* hydroxylated monoclinic HfO2(-111) surface with 2.3 terminal and 2.3 bridging OH groups per nm², reaction Ru(tmm)(CO)3 → Ru(tmm)(CO)2* + CO (Ru(tmm)(CO)3 = tricarbonyl(trimethylenemethane)ruthenium) at a full inhibitor layer of (dimethylamino)trimethylsilane (bound by SiMe3(NMe2) + H* → SiC3H9* + C2H7N; 3.1 per nm²), in-plane cell area 1.31 nm²: HSE06-D3(BJ)//r2SCAN+rVV10 (remark: not checked against measurements; from a constrained structure, not a true saddle) transition-state energy referenced to the reactants at infinite separation 4.35 eV, barrier height measured from the adsorbed state 4.82 eV, shift of the transition-state energy by the inhibitor, inhibited less uninhibited surface, each at its best site 3.74 eV
* clean (0001) surface of ruthenium, reaction Ru(tmm)(CO)3 → C7H5O3Ru* + H* (by C-H scission; Ru(tmm)(CO)3 = tricarbonyl(trimethylenemethane)ruthenium) at a full inhibitor layer of 1,2-ethanedithiol (bound by ethanedithiol → C2H5S2* + ½ H2; 3.2 per nm²), in-plane cell area 1.57 nm²: optB88-vdW//r2SCAN+rVV10 (remark: not checked against measurements) transition-state energy referenced to the reactants at infinite separation 0.64 eV, barrier height measured from the adsorbed state 1.16 eV, shift of the transition-state energy by the inhibitor, inhibited less uninhibited surface, each at its best site 3.37 eV, reaction energy before product desorption, relative to the separated reactants 0.20 eV
* (110)-oriented Mo with a (2×1) superstructure of O in threefold hollows (one O per two surface Mo atoms), reaction Ru(tmm)(CO)3 → C7H5O3Ru* + H* (by C-H scission, on the surface's metal atoms; Ru(tmm)(CO)3 = tricarbonyl(trimethylenemethane)ruthenium), in-plane cell area 1.12 nm²: r2SCAN+rVV10 (remark: this method missed its lab check on barriers; the saddle may be that of another motion) transition-state energy referenced to the reactants at infinite separation 0.04 eV
* bare c-TaN(100) (distorted), reaction Hf(NMe2)4 → C8H23HfN4* + H* (by C-H scission, on the surface's metal atoms; Hf(NMe2)4 = tetrakis(dimethylamido)hafnium) at a full inhibitor layer of aniline (bound by aniline → C6H6N* + ½ H2; 3.9 per nm²), in-plane cell area 1.54 nm²: rev-vdW-DF2//r2SCAN+rVV10 (remark: not checked against measurements; from a constrained structure, not a true saddle; its electronic state is in doubt; the ideal slab's distortion is peculiar to this cell) transition-state energy referenced to the reactants at infinite separation 2.01 eV, barrier height measured from the adsorbed state 2.67 eV, shift of the transition-state energy by the inhibitor, inhibited less uninhibited surface, each at its best site 4.85 eV
* clean (110) surface of tungsten, reaction MoCl5 → MoCl5* (between the inhibitors) at a full inhibitor layer of FC6H4NH2 (bound by FC6H4NH2 → C6H5NF* + ½ H2; 2.7 per nm²), in-plane cell area 1.48 nm²: rev-vdW-DF2//r2SCAN+rVV10 (remark: not checked against measurements; the inhibitors move aside, over an unknown barrier; the top may be a constrained point on the way into the layer) transition-state energy referenced to the reactants at infinite separation 0.37 eV
* amorphous SiO2 surface bearing 4.1 OH groups per nm², reaction [C7H5O2]* + Ru(EtCp)2 → EtCp* + [C7H5O2]Ru(EtCp) (Ru(EtCp)2 = bis(ethylcyclopentadienyl)ruthenium) at a full inhibitor layer of benzoic acid (bound by PhCOOH + OH* → C7H5O2* + H2O; 3.4 per nm²), in-plane cell area 1.45 nm²: optB88-vdW//r2SCAN+rVV10 (remark: not checked against measurements; from a constrained structure, not a true saddle; one patch of a glass that a learned potential made; the slab has a lower form) transition-state energy referenced to the reactants at infinite separation 4.32 eV, barrier height measured from the adsorbed state 5.42 eV
* amorphous WO3 with 4.1 OH per nm² (a model of tungsten's native oxide), reaction O-H* + HfCl4 → O-HfCl3* + HCl at a full inhibitor layer of trimethoxy(propyl)silane (bound by Si(nPr)(OMe)3 + H* → SiC5H13O2* + CH4O; 2.0 per nm²), 1.46 nm² cell: ωB97M-V//r2SCAN+rVV10 (remark: not checked against measurements; a higher saddle may lie on the way; an unconfirmed saddle; one patch of a glass that a learned potential made) transition-state energy referenced to the reactants at infinite separation -0.06 eV, barrier height measured from the adsorbed state 1.04 eV, shift of the transition-state energy by the inhibitor, inhibited less uninhibited surface, each at its best site 0.65 eV
* clean (111) surface of copper, reaction Ru(PhEt)(Et-chd) → Ru(PhEt)* + Et-chd* (Ru(PhEt)(Et-chd) = (1-ethyl-1,4-cyclohexadiene)(ethylbenzene)ruthenium) at a full inhibitor layer of butanethiol (bound by BuSH → C4H9S* + ½ H2; 6.1 per nm²), in-plane cell area 1.48 nm²: optB88-vdW//r2SCAN+rVV10 (remark: not checked against measurements; a structure isn't fully relaxed; a surface atom is drawn up, over an unknown barrier; from a constrained structure, not a true saddle; its electronic state is in doubt) transition-state energy referenced to the reactants at infinite separation 3.60 eV, barrier height measured from the adsorbed state 4.45 eV, shift of the transition-state energy by the inhibitor, inhibited less uninhibited surface, each at its best site 3.78 eV
* w-CoO(0001) with a bridging OH density of 5.7 × 10¹⁴ cm⁻² (Co native oxide model), reaction Ru(tmm)(CO)3 → C7H5O3Ru* + H* (by C-H scission, and then H2O leaves to the gas; Ru(tmm)(CO)3 = tricarbonyl(trimethylenemethane)ruthenium) at a full inhibitor layer of butylphosphonic acid (bound by BuPO3H2 → PC4H10O3* + H*; 2.8 per nm²), in-plane cell area 1.40 nm²: HSE06-D3(BJ)//r2SCAN+rVV10 (remark: not checked against measurements; from a constrained structure, not a true saddle; the highest top is that of the by-product's leaving) transition-state energy referenced to the reactants at infinite separation 2.97 eV, barrier height measured from the adsorbed state 3.60 eV, energy of an earlier top, at which the bonds change (relative to the separated reactants) 2.22 eV
* bare TiN(100), reaction Ru(EtCp)2 → C14H17Ru* + H* (by C-H scission, on the surface's metal atoms; Ru(EtCp)2 = bis(ethylcyclopentadienyl)ruthenium) at a full inhibitor layer of octylphosphonic acid (bound by OctPO3H2 → PC8H18O3* + ½ H2; 5.0 per nm²), 1.78 nm² cell: rev-vdW-DF2//r2SCAN+rVV10 (remark: not checked against measurements; from a constrained structure, not a true saddle) transition-state energy referenced to the reactants at infinite separation 3.21 eV, shift of the transition-state energy by the inhibitor, inhibited less uninhibited surface, each at its best site 2.72 eV
* amorphous MoO3 with 4.1 OH per nm² (a model of molybdenum's native oxide), reaction O-H* + Ru(tmm)(CO)3 → O-Ru(CO)3(tmm·H)* (Ru(tmm)(CO)3 = tricarbonyl(trimethylenemethane)ruthenium) at a full inhibitor layer of pyridine (bound by pyridine → C5H4N* + H*; 2.0 per nm²), 1.46 nm² cell: rev-vdW-DF2//r2SCAN+rVV10 (remark: not checked against measurements; a structure isn't fully relaxed; from a constrained structure, not a true saddle; one patch of a glass that a learned potential made) transition-state energy referenced to the reactants at infinite separation 0.18 eV, barrier height measured from the adsorbed state 0.92 eV, shift of the transition-state energy by the inhibitor, inhibited less uninhibited surface, each at its best site -0.01 eV
* hydroxylated wurtzite ZnO(0001) (5.6 bridging OH/nm²), reaction MoCl5 → MoCl4* + Cl* at a full inhibitor layer of aniline (bound by aniline + OH* → C6H6N* + H2O; 4.9 per nm²), in-plane cell area 1.44 nm²: r2SCAN+rVV10 (remark: not checked against measurements; a structure isn't fully relaxed; from a constrained structure, not a true saddle; the polar slab has an unscreened field) transition-state energy referenced to the reactants at infinite separation 6.19 eV, shift of the transition-state energy by the inhibitor, inhibited less uninhibited surface, each at its best site 10.47 eV